DFT results

When tetragonal MgBeGe₂P₄ [No. 82] is calculated with MS0, the energy of formation is -0.35 eV per atom.

We ran DFT (PBEsol) on rhombohedral Cu₃CdO₄ [No. 166] and found that its energy of formation is -0.59 eV per atom.

When PtRuNiSi3 [Pm] is calculated with DFT (r2SCAN), the energy of formation is -0.51 eV per atom.

We ran rSCAN on brannerite-type zinc metavanadate [No. 12] (remark: doubtful: it includes the strain energy of another functional's geometry) and found that its energy of formation is -2.37 eV per atom.

When tetragonal TaAu₃ [No. 139] is calculated with DFT (PBEsol), the energy of formation is -0.03 eV per atom.

We ran DFT (r2SCAN) on monoclinic HgCdSSe [No. 8] and found that its energy of formation is -0.49 eV per atom.

We ran DFT (PBEsol) on orthorhombic Pd₆AuAl₂ [No. 69] and found that its energy of formation is -0.56 eV per atom.

When trigonal Au₇Si₂ [No. 164] is calculated with hybrid DFT (HSE06) (remark: doubtful: it includes the strain energy of another functional's geometry), the energy of formation is 0.16 eV per atom.

When tetragonal BaLaTe₂F [No. 129] is calculated with DFT (PBEsol), the energy of formation is -2.25 eV per atom.

We ran DFT-LDA on rhombohedral LuNi₄Ga₂Al [No. 166] (remark: doubtful: it includes the strain energy of another functional's geometry) and found that its energy of formation is -0.53 eV per atom.

We ran MACE-MPA-0 (machine-learned potential) on trigonal LaLuAl₂O₆ [No. 164] and found that its energy of formation is -3.33 eV per atom.

When monoclinic Zr₂Ta₂C₃ [No. 12] is calculated with DFT (r2SCAN), the energy of formation is -0.90 eV per atom.

When orthorhombic LaAuZn₂Si [No. 44] is calculated with PET-OMAD-S (machine-learned potential), the energy of formation is -0.57 eV per atom.

We ran vdW-DF on tetragonal HfZr₄Zn₅ [No. 123] (remark: doubtful: it includes the strain energy of another functional's geometry) and found that its energy of formation is -0.23 eV per atom.

When rhombohedral Fe₂Sb₃ [No. 167] is calculated with rVV10 (remark: doubtful), the energy of formation is 0.10 eV per atom.

When monoclinic CoAlCl₆ [No. 15] is calculated with r2SCAN+rVV10, the energy of formation is -1.39 eV per atom.

We ran rMS-RPBEl on Hf2Nb2Ge3 [R-3m] (remark: doubtful: it includes the strain energy of another functional's geometry) and found that its energy of formation is -0.34 eV per atom.

We ran hybrid DFT (HSE06) on hexagonal Hf₃Cu₄SiGe [No. 174] (remark: doubtful: it includes the strain energy of another functional's geometry) and found that its energy of formation is -0.49 eV per atom.

We ran r2SCAN+rVV10 on rhombohedral Pt₄GeTe₅ [No. 166] (remark: doubtful: it includes the strain energy of another functional's geometry) and found that its energy of formation is -0.17 eV per atom.

When monoclinic platinum dibismuthide [No. 12] is calculated with SevenNet-l3i5 (machine-learned potential), the energy of formation is -0.24 eV per atom.

We ran LAK on KBaAgHfS4 [P-42c] (remark: doubtful: it includes the strain energy of another functional's geometry) and found that its energy of formation is -1.59 eV per atom.

We ran TM on monoclinic Cu₈Ti₃ [No. 12] (remark: doubtful: it includes the strain energy of another functional's geometry) and found that its energy of formation is -0.04 eV per atom.

We ran optB88-vdW on rhombohedral Na₂Hg₂CaBi₂ [No. 166] and found that its energy of formation is -0.37 eV per atom.

We ran DFT (PBEsol) on tetragonal Mg₃LiAg₂ [No. 123] and found that its energy of formation is -0.20 eV per atom.